Mg3Y3IrCuZn (P3) / MS-B86bl / density of states within about 0.4 eV of the Fermi level: 0.770 states/eV per atom
Nb-Zn-Ga compound NbZn₂Ga (#123), Nb_Ga× defect, 32-site supercell, all Δμ = 0 relative to the elemental phases / PET-MAD-S 1.6 (machine-learned potential) / defect formation energy: 1.30 eV
Mg-Zr-Ir compound Mg₃ZrIr₄ (#123), Pt_Ir defect, substituted fraction x = 1/16 / r2SCAN+SOC (remark: doubtful: it includes the strain energy of another functional's geometry) / substitution energy: -0.94 eV
Ba₃SeF₃ (#148), Te_Se defect, substituted fraction x = 1/4 / r2SCAN / lattice constant a: 7.802 Å / lattice constant c: 22.66 Å / mean distance from the doped site to its 6 nearest neighbours: 3.392 Å / change in volume per atom: 2.018 %
vacancy-ordered double perovskite cesium hexabromohafnate(111) surface, 6.2 Å thick layer / rMS-RPBEl (remark: doubtful: it includes the strain energy of another functional's geometry) / surface energy: 0.01 J/m2
anti-bixbyite trimagnesium dinitride, Ni_Mg defect, substituted fraction x = 1/24 / PET-OMat-S (machine-learned potential) / substitution energy: 2.92 eV
Au4InSi (P-1), neutral Au vacancy (site 4 of 4), 36-atom cell, from the pure elements / AM05 (remark: doubtful: it includes the strain energy of another functional's geometry) / defect formation energy: 0.76 eV
BaZn2Si2 (I4/mmm), (100) surface, 6.7 Å film / r2SCAN+SOC / surface energy: 0.89 J/m2
Na₂TlNbO₄ (sodium thallium niobium oxide) (#121) / MACE-MPA-0 (machine-learned potential) (remark: doubtful: it relaxed to a cell whose proportions differ from the given one's by over 8%) / shear modulus (Hill average): 6.06 GPa / Young's modulus (Hill average): 16.88 GPa / elastic constant C11: 71.24 GPa / elastic constant C12: 30.93 GPa / elastic constant C13: 32.84 GPa / elastic constant C33: 23.37 GPa
Mn-Co-Pt compound Mn₆Co₅Pt (#71) / SevenNet-0 (machine-learned potential) / bulk modulus: 179 GPa
manganese ditelluride (#164), Al_Mn defect, substituted fraction x = 1/9 / PBEsol+DMFT / largest lasting moment of a d shell in the paramagnet: 3.281 μB / largest instantaneous moment of a d shell: 3.483 μB
InGaLu₂O₆ (indium gallium lutetium oxide) (#12) / PBEsol / volume: 11.2 Å³/atom
Sc-Au-Ga compound ScAuGa (#157), Li_Au defect (next to 6 Ga and 3 Sc), substituted fraction x = 1/9 / r2SCAN / lattice constant a: 7.374 Å / lattice constant c: 3.436 Å / mean distance from the doped site to its 9 nearest neighbours: 2.707 Å / change in volume per atom: -1.186 %
Ti₄InSnC₂ (titanium indium tin carbide) (#187) / r2SCAN / density of states within about 0.4 eV of the Fermi level: 0.404 states/eV per atom
SrCaIn₂Al₂Te₈ (#89) / r2SCAN / energy of formation: -0.93 eV/atom
Cu-Al-Sn compound Cu₁₄AlSn (#38), V_Cu× defect (site 7 of 7), 48-atom host supercell / HSE06 / density of states within about 0.4 eV of the Fermi level: 0.232 states/eV per atom
AlIn₃Ga₂Te₆ (aluminum indium gallium telluride) (#8) / SCAN / density of states within about 0.4 eV of the Fermi level: 0.367 states/eV per atom
HfZr₂N (hafnium zirconium nitride) (#36), (100) surface plane, 6.4 Å thick layer / r2SCAN / work function: 3.12 eV
Zr-Ga-Sn compound Zr₅GaSn₂ (#15), Zr_Sn× defect, 32-atom host supercell / r2SCAN+SOC / density of states within about 0.4 eV of the Fermi level: 0.876 states/eV per atom
Ca-Ir-Rh-Al compound CaIr₂RhAl₄ (#166), (101̄0) surface plane, 3.6 Å thick layer / r2SCAN / mean distance to the nearest neighbour: 2.511 Å / distance between the film's outermost nuclei: 4.407 Å / shortest distance between two atoms: 2.288 Å
NaLiTe (sodium lithium telluride) (#62), P_Te defect, substituted fraction x = 1/8 / AM05 / net spin moment of the cell: 0.941 μB / largest spin moment on one atom: 0.224 μB
La3Ir2PtSn3 (P31m), Ga substituting for Sn, 1 in 9 / PBEsol / substitution energy: 0.35 eV
nickel monoselenide, (110)-oriented film, roughly 9 Å in thickness, outermost Se sites occupied by Te / HSE12s / work function: 4.77 eV
Mg₃S₂Se(010) surface (#71), 10.6 Å thick layer / HISS / ionization energy: 5.95 eV